Simulation summary

Crystal & Symmetry & Case & Theory & Remark & Result \\
\hline
gallium monosulfide (GaS) & - & sheet, in the GaSe lattice & rev-vdW-DF2 & - & theoretical smallest direct gap 1.401 eV \\
AgPS2 & R-3 & - & GGA-PBE & - & mean electron mass 1.72 electron masses \\
TiNbN$_{2}$ & C2/m & - & GGA-PBE & doubtful: it includes the strain energy of another functional's geometry & energy of formation -1.35 eV per atom \\
NbWCr$_{2}$N$_{2}$ & P4/nmm & P4/nmm site ordering, fraction of unlike pairs = 50% & PET-OMat-S (machine-learned potential) & - & volume 11.0 Å³ per atom \\
NbCu & Pm$\bar{3}$m & - & PET-OMAD-S (machine-learned potential) & - & energy of formation 0.21 eV per atom \\
HfTa2Nb2C5 & R-3m & -3% biaxial strain in the (0001) plane & GGA-PBE & - & lattice constant a 3.095 Å; lattice constant c 39.87 Å; density 11.84 g/cm³; mean distance to the nearest neighbour 2.217 Å; shortest distance from Hf to its first shell of neighbours 2.266 Å; longest distance from Hf to its first shell of neighbours 2.266 Å \\
In$_{6}$N$_{2}$As$_{3}$Sb & P3m1 & - & PET-MAD-S 1.6 (machine-learned potential) & - & shear modulus (Hill average) 24.81 GPa; Young's modulus (Hill average) 66.01 GPa; elastic constant C11 92.67 GPa; elastic constant C12 49.68 GPa; elastic constant C13 43.20 GPa; elastic constant C33 130.5 GPa \\
TaSi4Ge5 & I-4m2 & - & SevenNet-0 (machine-learned potential) & - & lowest optical phonon at the zone centre (negative if imaginary) 27.54 cm⁻¹ \\